Calculated properties

DFT-HSE06 gives NaHSe (P2₁/m) a theoretical energy band gap of 3.5 eV.